Computed values

1. BaCaTi2O6 in P4/mmm: DFT-PBEsol (remark: doubtful) hole eff. mass (directional harmonic avg.) 1.142 m0
2. YGaAl6N8 in C2/m: DFT-PBEsol hole eff. mass (directional harmonic avg.) 0.510 m0